* zinc-blende SiC, substitutional Be impurity at the Si site (Be_Si), 3C polytype, charge -1, spin 1/2, about C3v symmetry, nucleus: Be with 3 C at 1.82 to 1.83 Å, part of the defect, 2.3 Å from the atom with the most spin: HSE06 isotropic hyperfine coupling constant for ⁹Be 2.68 MHz, axial component b of the beryllium-9 hyperfine tensor (A∥ = A_iso + 2b) -1.42 MHz, e²qQ/h (⁹Be) 1.74 MHz, ηQ 0.00, net unpaired spin inside the atomic Voronoi polyhedron 0.053 electrons, Ns↑ − Ns↓ in the atom's PAW sphere -0.002 electrons
* beta-Ga₂O₃ in C2/m, Be–F defect pair (Be_Ga–F_O), charge +1, spin 1/2, on the Ga site with 4 O at a mean 1.84 Å and the O site with 3 Ga at a mean 1.91 Å, about C1 symmetry, nucleus: Be with 3 O at 1.59 to 1.74 Å and 1 F at 1.71 Å, part of the defect, 1.74 Å from the atom with the most spin: HSE06 isotropic hyperfine coupling constant for ⁹Be 2.62 MHz, axial component b of the beryllium-9 hyperfine tensor (A∥ = A_iso + 2b) -1.20 MHz, e²qQ/h (⁹Be) -0.95 MHz, ηQ 0.86, net unpaired spin inside the atomic Voronoi polyhedron -0.006 electrons, Ns↑ − Ns↓ in the atom's PAW sphere -0.002 electrons